DFT results

With r2SCAN+rVV10, we obtain for the reaction PH3(g) → PH2* + H* (dissociative adsorption; PH2 goes to the Ge atom and H to the P atom) at the two atoms of one dimer (bare Ge and bare P) on clean Ge(001) 2×1 (2.56 nm² supercell) a d(P–Ge) at the TS (bond formed) of 2.37 angstrom, a d(H–P) at the TS (bond formed) of 1.83 angstrom, a transition-state interatomic distance of the P–H bond broken in the reaction of 1.64 angstrom and a lower bound on the magnitude of the imaginary frequency at the transition state of 970 1/cm.

With r2SCAN+rVV10, we obtain for the reaction PH3(g) + H* → PH2* + H2(g) (exchange with a surface group; the two bonds swap partners) at a surface Ge atom next to Si on H-covered Si(001)-2×1 (2.36 nm² supercell) a d(P–Ge) at the TS (bond formed) of 2.78 angstrom, a d(H–H) at the TS (bond formed) of 0.98 angstrom, a transition-state interatomic distance of the P–H bond broken in the reaction of 1.69 angstrom, a transition-state interatomic distance of the Ge–H bond broken in the reaction of 1.88 angstrom and a lower bound on the magnitude of the imaginary frequency at the transition state of 1129 1/cm.